Simulation summary

HSE predicts that SeTeTlY in P-6m2 has a calculated bandgap of 1.43 eV.

HSE predicts that BaP10Si7 in P1 (+1.6% equibiaxial strain in (001), other strain components zero) has a calculated bandgap of 1.49 eV.

GLLB-SC gives Mg2Zn3S5 in Imm2 a calculated bandgap of 4.29 eV.

GGA-PBEsol gives AgCuSe in P63/mmc a calculated bandgap of 0.00 eV.

PBEsol+DMFT predicts that Mo3S8V in Pmm2 has a calculated bandgap of 0.00 eV.

HSE predicts that In3Sb2As in I4/mmm (+1.6% uniaxial strain along [110]) has a calculated bandgap of 0.00 eV.

HSE predicts that MgGeIn2O5 in P3m1 (on the lattice of CdGeIn2O5) has a calculated bandgap of 1.80 eV.

GGA-PBEsol predicts that BiGaIn4P4 in R3m ((0001)-plane biaxial strain: -1%) has a calculated bandgap of 0.00 eV.

vdW-DF2 gives La2Mn2O5 in Pbam (shear strain of +1.5% between the [001] and [010] directions) a calculated bandgap of 0.00 eV.

DD-RSH-CAM predicts that MgCdSn2O6 in R3 has a calculated bandgap of 4.71 eV.

HSE06+D3 gives C12H4N2Se2 in P-1 a calculated bandgap of 1.27 eV.

r2SCAN0 predicts that Ga3O14SbSi2Sr3 in P321 (cell parameters taken from Ba3Ga3Si2SbO14) has a calculated bandgap of 6.09 eV.